{"formula": "elementary step (CH₃)₃CNH₂* → (CH₃)₃CNH* + H* on (CH₃)₃CN-covered Mo(110) with 2.9 preadsorbed (CH₃)₃CN per nm²", "case": "1.75 nm² surface supercell", "xc": "optB88-vdW//rev-vdW-DF2", "remark": "the same calculation in rev-vdW-DF2 missed its lab check on clean surfaces' barriers; the clean surface's cell may differ in width", "difference in gas-referenced transition-state energy between the covered and clean surfaces (covered − clean) [eV]": 0.98}
{"formula": "elementary step H₂O* ⟶ OH* + H* on a Ru(10-15) surface precovered with 2,4-dimethylpentadienyl (C7H11) at 1.2 nm⁻²", "case": "1.69 nm² cell, dmpd: 2,4-dimethylpentadienyl", "xc": "rev-vdW-DF2", "remark": "this method missed its lab check on clean surfaces' barriers; the clean surface's cell may differ in width", "difference in gas-referenced transition-state energy between the covered and clean surfaces (covered − clean) [eV]": 0.11}
{"formula": "reaction H₂* → 2 H* on Rh(111) precovered with 2.5 Me-amd per nm²", "case": "1.57 nm² cell, Me-amd: N,N'-dimethylacetamidinate", "xc": "rev-vdW-DF2", "remark": "this method missed its lab check on clean surfaces' barriers; the clean surface's cell may differ in width", "difference in gas-referenced transition-state energy between the covered and clean surfaces (covered − clean) [eV]": 0.10}
{"formula": "elementary step Ir(acac)(CO)₂* → Ir(CO)₂* + acac* on Ir(111) predosed with Zn to 15.5 per nm²", "case": "1.61 nm² cell, acac: acetylacetonate", "xc": "r²SCAN+rVV10//rev-vdW-DF2", "remark": "the same calculation in rev-vdW-DF2 missed its lab check on clean surfaces' barriers; DFT didn't follow the whole path; it binds differently on the clean surface", "difference in gas-referenced transition-state energy between the covered and clean surfaces (covered − clean) [eV]": 1.78}
{"formula": "the reaction CoCp(CO)2* → Co(cyclo[CCHCHCHCH])(CO)2* + H* on Si-terminated CoSi2(111) precovered with 5.4 CH3 per nm²", "case": "1.49 nm² cell", "xc": "r²SCAN+rVV10//rev-vdW-DF2", "remark": "the same calculation in rev-vdW-DF2 missed its lab check on clean surfaces' barriers; the surface itself rearranges; it binds differently on the clean surface", "difference in gas-referenced transition-state energy between the covered and clean surfaces (covered − clean) [eV]": 0.78}
{"formula": "the reaction SiH2I2* → SiHI2* + H* on Si-terminated Mo3Si(110) precovered with 8.9 Si per nm²", "case": "1.35 nm² cell", "xc": "optB88-vdW//rev-vdW-DF2", "remark": "the same calculation in rev-vdW-DF2 missed its lab check on clean surfaces' barriers; DFT didn't follow the whole path; it binds differently on the clean surface", "difference in gas-referenced transition-state energy between the covered and clean surfaces (covered − clean) [eV]": 1.14}
{"formula": "the reaction Sc(N(CH3)2)3* → Sc(CH3NCH2)(N(CH3)2)2* + H* on Al/Sc-terminated Al3Sc(111) precovered with 3.4 CH3CH(CH2)CH3 per nm²", "case": "2.03 nm² cell", "xc": "optB88-vdW//rev-vdW-DF2", "remark": "the same calculation in rev-vdW-DF2 missed its lab check on clean surfaces' barriers; it binds differently on the clean surface", "difference in gas-referenced transition-state energy between the covered and clean surfaces (covered − clean) [eV]": 2.57}
{"formula": "the reaction Mo(CO)6* → Mo(CO)5* + CO* on Si-terminated tetragonal MoSi2(112) precovered with 3.6 N(CH3)2 per nm²", "case": "1.65 nm² cell", "xc": "optB88-vdW//rev-vdW-DF2", "remark": "the same calculation in rev-vdW-DF2 missed its lab check on clean surfaces' barriers; it binds differently on the clean surface", "difference in gas-referenced transition-state energy between the covered and clean surfaces (covered − clean) [eV]": 1.06}